Calculated properties

EtCp adsorbed on Ir(100) by r2SCAN+rVV10//rev-vdW-DF2 (remark: the same calculation in rev-vdW-DF2 missed its lab check) → energy of formation from CH₄(g) and H₂(g) 4.40 eV